First-principles data

We ran HSE06 on TiIrRhGa (I-4m2) and found that its density of electronic states g(E) within roughly 0.2 eV on either side of the Fermi level is 0.206 states/eV per atom and its mean Fermi speed is 8.362 10⁵ m/s.
When tetragonal VRu8 (I4/mmm) is calculated with r2SCAN+D3(BJ), the density of electronic states g(E) within roughly 0.2 eV on either side of the Fermi level is 1.118 states/eV per atom.
When FeIn (P6/mmm) (spins 120° order) is calculated with WC, the density of electronic states g(E) within roughly 0.2 eV on either side of the Fermi level is 1.038 states/eV per atom, the largest local spin magnetic moment μ_spin is 1.929 μB and the total energy with respect to the ferromagnetically initialised state is 235.0 meV per Fe atom.
When trigonal Y2Ni4In3 (P-3m1) (at the lattice parameters of Y2Pd4In3) is calculated with HSE12, the density of electronic states g(E) within roughly 0.2 eV on either side of the Fermi level is 0.350 states/eV per atom.
We ran vdW-DF-cx on MoP2 (Cmc21) (+1.5% uniaxial strain along [100], other dimensions held) and found that its density of electronic states g(E) within roughly 0.2 eV on either side of the Fermi level is 0.181 states/eV per atom.
When hexagonal Sb2Te (P-3m1) (shear strain of +4.5% between the [11-20] and [1-100] directions) is calculated with r2SCAN-L, the density of electronic states g(E) within roughly 0.2 eV on either side of the Fermi level is 0.092 states/eV per atom.
When orthorhombic In2Al2SbAs3 (Cmmm) is calculated with r2SCAN+rVV10, the density of electronic states g(E) within roughly 0.2 eV on either side of the Fermi level is 0.435 states/eV per atom.
We ran r²SCAN on tetragonal Mg2TiNbIr2Zn2 (P-4m2) and found that its density of electronic states g(E) within roughly 0.2 eV on either side of the Fermi level is 0.591 states/eV per atom, its arithmetic mean of the Voigt and Reuss shear moduli is 54.92 GPa, its Young's modulus (Voigt–Reuss–Hill average) is 147.5 GPa, its elastic stiffness coefficient c11 is 249.2 GPa, its elastic stiffness coefficient c12 is 81.88 GPa and its elastic stiffness coefficient c13 is 136.4 GPa.
When MgCeCu2 (P63/mmc) is calculated with PBEsol (remark: doubtful: the average over energy may be far from the value at the Fermi level itself, and can even change the other way), the density of electronic states g(E) within roughly 0.2 eV on either side of the Fermi level is 1.858 states/eV per atom.
When tetragonal TiMo4 (I4/m) is calculated with r²SCAN, the density of electronic states g(E) within roughly 0.2 eV on either side of the Fermi level is 0.597 states/eV per atom.
When orthorhombic Cu2PbS2Te (Imm2) is calculated with vdW-DF3-opt2, the density of electronic states g(E) within roughly 0.2 eV on either side of the Fermi level is 0.729 states/eV per atom.
We ran TM on Ru4PdGa5 (P4/mmm) and found that its density of electronic states g(E) within roughly 0.2 eV on either side of the Fermi level is 0.665 states/eV per atom.
We ran AM05 on rhombohedral SnGe3Pb6 (R3m) and found that its density of electronic states g(E) within roughly 0.2 eV on either side of the Fermi level is 0.246 states/eV per atom.
When Mo2ReS4Se2 (Cm) (+1.5% biaxial strain in the (001) plane, other dimensions held) is calculated with rev-vdW-DF2 (remark: doubtful: the average over energy may be far from the value at the Fermi level itself, and can even change the other way), the density of electronic states g(E) within roughly 0.2 eV on either side of the Fermi level is 0.622 states/eV per atom.
When tetragonal TaMnCu6 (P4/mmm) (at the lattice parameters of TaMnNi6) is calculated with r²SCAN, the density of electronic states g(E) within roughly 0.2 eV on either side of the Fermi level is 0.765 states/eV per atom, the spin polarisation near the Fermi level is -19.01 %, the largest local spin magnetic moment μ_spin is 3.946 μB and the orbital magnetic moment μ_L of the most magnetic species is 0.006 μB.
We ran r²SCAN on Ca2Pt2In (C2/c) (+0.5% biaxial strain in the (100) plane) and found that its density of electronic states g(E) within roughly 0.2 eV on either side of the Fermi level is 0.319 states/eV per atom, its E(ε) − E(0) is 0.401 meV per atom and its average in-plane stress (tensile positive) is 0.556 GPa.